Simulation summary

Task: estimate the DFT-LDA result for KLuRuH6 (F-43m) (remark: doubtful).
Answer: directional harmonic mean hole mass ⟨1/m<sub>h</sub>*⟩⁻¹ 7.167 m_0

Q: What does DFT (PBEsol) give for Sr<sub>4</sub>AsSbBr<sub>2</sub> (P2/m)?
A: The directional harmonic mean hole mass ⟨1/m<sub>h</sub>*⟩⁻¹ is 0.465 m_0, the Voigt–Reuss–Hill shear modulus is 16.28 GPa, the Young's modulus (Voigt–Reuss–Hill average) is 40.78 GPa, the ν<sub>VRH</sub> is 0.253 and the aggregate compressional wave velocity V<sub>P</sub> is 3.360 km s⁻¹.